First-principles data

A Zn atom (bonded to 4 O; 2.99 Å from the defect) at interstitial H (charge +1; as a hydroxyl; nearest metals Zn at 2.6 Å, Zn at 2.7 Å, Zn at 2.8 Å, Zn at 3.0 Å and Zn at 3.0 Å) in amorphous GaZnO_x (Ga/Zn = 1/5) was studied in LAK on r²SCAN geometries (remark: such values missed their lab check; a learned potential made the glass; includes a lasting rearrangement of the glass), where its electric quadrupole interaction constant C_Q(⁶⁷Zn) equals -20.0 MHz. Within r2SCAN, a Zn atom (bonded to 5 O; 3.36 Å from the defect) at an O vacancy holding one H (charge +1; as H on metal; the missing O was bonded to 1 In, 2 Ga and 1 Zn; nearest metals Ga at 1.8 Å, Zn at 1.9 Å, In at 2.6 Å, Ga at 2.9 Å and Ga at 3.3 Å) in amorphous In-Ga-Zn oxide (In:Ga:Zn = 1:3:6) (remark: such values missed their lab check; a learned potential made the glass; includes a lasting rearrangement of the glass) is found to have an electric quadrupole interaction constant C_Q(⁶⁷Zn) of 13.7 MHz and a η (EFG) of 0.78. Within r2SCAN, a Zn atom (bonded to 4 O; to 3 O without the defect; 3.18 Å from the defect) at an O vacancy holding one H (charge +1; as H on metal; the missing O was bonded to 1 In and 2 Ga; nearest metals In at 2.0 Å, Ga at 2.7 Å, Ga at 2.9 Å, Zn at 3.2 Å and Zn at 3.3 Å) in InGaZnO4 in a low-density amorphous state at 4.75 g/cm³ (remark: such values missed their lab check; a learned potential made the glass; includes a lasting rearrangement of the glass) is found to have an electric quadrupole interaction constant C_Q(⁶⁷Zn) of 32.1 MHz and a η (EFG) of 0.05. Within LAK on r²SCAN geometries, a Zn atom (bonded to 4 O; 3.27 Å from the defect) at an O vacancy holding one H (charge -1; as H on metal; the missing O was bonded to 1 In and 2 Ga; nearest metals Ga at 1.9 Å, In at 2.0 Å, Ga at 2.7 Å, Zn at 3.1 Å and Zn at 3.3 Å) in amorphous InGaZnO_x (In/Ga/Zn molar ratio 2/1/1) (remark: such values missed their lab check; a learned potential made the glass; it may ionize in a larger cell; metals trap two of the electrons, and in HSE06 such forms are almost never as stable as charge +1) is found to have an electric quadrupole interaction constant C_Q(⁶⁷Zn) of -30.5 MHz. Within LAK on r²SCAN geometries, a Zn atom (bonded to 4 O; 3.52 Å from the defect) at an O vacancy holding one H (charge -1; as H on metal; the missing O was bonded to 3 In and 1 Zn; nearest metals In at 1.7 Å, In at 2.3 Å, In at 2.5 Å, In at 2.5 Å and Zn at 3.5 Å) in amorphous InZnO_x (In/Zn = 1/1) (remark: such values missed their lab check; a learned potential made the glass; it may ionize in a larger cell; metals trap two of the electrons, and in HSE06 such forms are almost never as stable as charge +1) is found to have an electric quadrupole interaction constant C_Q(⁶⁷Zn) of 25.1 MHz. Within LAK on r²SCAN geometries, a Zn atom (bonded to 4 O; 3.83 Å from the defect) at interstitial H (charge +1; as a hydroxyl; nearest metals Zn at 2.3 Å, Zn at 2.3 Å, Zn at 2.5 Å, Zn at 2.5 Å and In at 2.6 Å) in amorphous In-Zn oxide (In:Zn = 1:3) (remark: such values missed their lab check; a learned potential made the glass) is found to have an electric quadrupole interaction constant C_Q(⁶⁷Zn) of 18.2 MHz. A Zn atom (bonded to 5 O; 3.48 Å from the defect) at an O vacancy (charge 0; the missing O was bonded to 3 In and 1 Ga; nearest metals In at 1.4 Å, Ga at 2.1 Å, In at 2.3 Å, In at 2.6 Å and Zn at 3.3 Å) in amorphous In-Ga-Zn oxide (In:Ga:Zn = 3:2:1) was studied in LAK on r²SCAN geometries (remark: such values missed their lab check; a learned potential made the glass; it may ionize in a larger cell), where its electric quadrupole interaction constant C_Q(⁶⁷Zn) equals 18.4 MHz. A Zn atom (bonded to 4 O; 2.40 Å from the defect) at interstitial H (charge -1; as a hydroxyl; nearest metals Zn at 2.4 Å, In at 2.6 Å, In at 2.8 Å, In at 2.9 Å and In at 3.1 Å) in amorphous InGaZnO_x (In/Ga/Zn molar ratio 5/1/6) was studied in LAK on r²SCAN geometries (remark: such values missed their lab check; a learned potential made the glass; metals trap two of the electrons, and in HSE06 such forms are almost never as stable as charge +1; includes a lasting rearrangement of the glass), where its electric quadrupole interaction constant C_Q(⁶⁷Zn) equals -19.4 MHz. A Zn atom (bonded to 4 O; 3.37 Å from the defect) at interstitial H (charge -1; as H on metal; nearest metals Zn at 1.7 Å, Zn at 1.7 Å, In at 2.8 Å, Ga at 3.0 Å and Zn at 3.4 Å) in amorphous InGaZnO_x (In/Ga/Zn molar ratio 1/1/4) was studied in HSE06 on r²SCAN geometries (remark: such values missed their lab check; a learned potential made the glass; usually not the lowest form at this charge; the sign means little, as η is near 1), where its electric quadrupole interaction constant C_Q(⁶⁷Zn) equals 14.9 MHz. A Zn atom (with a share of the trapped electrons; neighbours O at 1.97, 1.99 and 2.43 Å; nearest metal Zn at 2.42 Å; 3.52 Å from the defect) at interstitial H (charge -1; as a hydroxyl; nearest metals Zn at 2.6 Å, In at 2.7 Å, In at 2.7 Å, In at 2.8 Å and Zn at 3.0 Å) in amorphous In-Ga-Zn oxide (In:Ga:Zn = 2:1:2) was studied in r2SCAN (remark: such values missed their lab check; a learned potential made the glass; metals trap two of the electrons, and in HSE06 such forms are almost never as stable as charge +1; includes a lasting rearrangement of the glass; the sign means little, as η is near 1), where its electric quadrupole interaction constant C_Q(⁶⁷Zn) equals 31.6 MHz and its η (EFG) equals 0.85. Within LAK on r²SCAN geometries, a Zn atom (bonded to 5 O; 2.63 Å from the defect) at interstitial H (charge -1; as a hydroxyl; nearest metals Ga at 2.4 Å, Ga at 2.6 Å, Zn at 2.6 Å, In at 2.7 Å and In at 2.8 Å) in amorphous InGaZnO_x (In/Ga/Zn molar ratio 5/1/3) (remark: such values missed their lab check; a learned potential made the glass; it may ionize in a larger cell; metals trap two of the electrons, and in HSE06 such forms are almost never as stable as charge +1; includes a lasting rearrangement of the glass) is found to have an electric quadrupole interaction constant C_Q(⁶⁷Zn) of -11.8 MHz. Within LAK on r²SCAN geometries, a Zn atom (bonded to 4 O at 1.97 to 2.09 Å) in amorphous InGaZnO_x (In/Ga/Zn molar ratio 1/1/2) (quenched, defect-free, sample ID 2) (remark: such values missed their lab check; a learned potential made the glass) is found to have an electric quadrupole interaction constant C_Q(⁶⁷Zn) of -20.4 MHz.